Simulation summary

| Formula | Case | Theory | Remark | Result |
|---|---|---|---|---|
| bare W(110) | reaction [C8H17S]* + MoCl5 → Cl* + [C8H17S]MoCl4 at a full inhibitor layer of 1-octanethiol (bound by OctSH → C8H17S* + ½ H2; 6.1 per nm²), 1.48 nm² cell, gas at 10 Pa | transition-state theory on rev-vdW-DF2//r2SCAN+rVV10 | not checked against measurements; a higher saddle may lie on the way; from a constrained structure, not a true saddle; the adsorbed precursor is ionized, so this holds only at about one per cell; the top may be a constrained point on the way into the layer; with estimated vibrations | Arrhenius activation energy for reaction from the adsorbed state (400 °C) 3.22 eV; lg(k/s⁻¹) for the reaction starting from the adsorbed state, 400 °C -12.7 |
| pristine Ru(0001) | reaction Ru(acac)3 → C15H20O6Ru* + H* (by C-H scission; Ru(acac)3 = tris(acetylacetonato)ruthenium), slab cell with a surface area of 1.57 nm² | RPBE//r2SCAN+rVV10 | r2SCAN+rVV10 missed its lab check on barriers; crowded by its periodic images; the adsorbed molecule has a nearly broken bond | barrier height measured from the adsorbed state 0.77 eV |
| hydroxylated monoclinic HfO2(-111), with 2.3 terminal OH and 2.3 bridging OH per nm² | reaction O-H* + MoCl5 → O-MoCl4* + HCl at a full inhibitor layer of (dimethylamino)trimethylsilane (bound by SiMe3(NMe2) + H* → SiC3H9* + C2H7N; 3.1 per nm²), less one molecule per cell,, 1.31 nm² cell | rev-vdW-DF2//r2SCAN+rVV10 | not checked against measurements; the reference layer relaxed to a lower form | overall reaction energy, separated reactants to separated products 0.01 eV |
| TiN(100) (clean surface) | reaction [C4H9S]* + ZrCl4 → Cl* + [C4H9S]ZrCl3 at a full inhibitor layer of butanethiol (bound by BuSH → C4H9S* + ½ H2; 5.6 per nm²), supercell area 1.78 nm², p_gas = 10 Pa | transition-state theory on rev-vdW-DF2//r2SCAN+rVV10 | not checked against measurements; from a constrained structure, not a true saddle; in the adsorbed product the ligand only bridges to the surface; other bonds change too; the reference layer relaxed to a lower form; the top may be a constrained point on the way into the layer; with estimated vibrations | log10 of the net turnover frequency in s⁻¹ at 150 °C, neglecting competing reactions -33.2; log10 of the net turnover frequency in s⁻¹ at 250 °C, neglecting competing reactions -27.1; log10 of the net turnover frequency in s⁻¹ at 350 °C, neglecting competing reactions -22.9 |
| amorphous SiO2 with 4.1 OH per nm² | reaction O-H* + Ir(acac)3 → O-Ir(acac)2* + Hacac (Ir(acac)3 = tris(acetylacetonato)iridium) at a full inhibitor layer of (dimethylamino)trimethylsilane (bound by SiMe3(NMe2) + H* → SiC3H9* + C2H7N; 2.8 per nm²), less one molecule per cell,, 1.45 nm² cell, gas at 10 Pa | transition-state theory on optB88-vdW//r2SCAN+rVV10 | not checked against measurements; from a constrained structure, not a true saddle; one patch of a glass that a learned potential made; the slab has a lower form; the top may be a constrained point on the way into the layer; with estimated vibrations | log10 of the net turnover frequency in s⁻¹ at 150 °C, neglecting competing reactions -10.8; log10 of the net turnover frequency in s⁻¹ at 250 °C, neglecting competing reactions -8.6; log10 of the net turnover frequency in s⁻¹ at 350 °C, neglecting competing reactions -7.7 |
| bare Cu(111) | reaction [C4H7O2]* + Ru(tmm)(CO)3 → [C4H7O2]Ru(tmm)(CO)2* + CO (Ru(tmm)(CO)3 = tricarbonyl(trimethylenemethane)ruthenium) at a full inhibitor layer of butanoic acid (bound by nPrCOOH → C4H7O2* + ½ H2; 6.1 per nm²), 1.48 nm² cell, gas at 10 Pa | transition-state theory on optB88-vdW//r2SCAN+rVV10 | not checked against measurements; from a constrained structure, not a true saddle; the final products' energy is unknown; with estimated vibrations | log10 of the net turnover frequency in s⁻¹ at 150 °C, neglecting competing reactions -45.6; log10 of the net turnover frequency in s⁻¹ at 250 °C, neglecting competing reactions -37.1; log10 of the net turnover frequency in s⁻¹ at 350 °C, neglecting competing reactions -31.3 |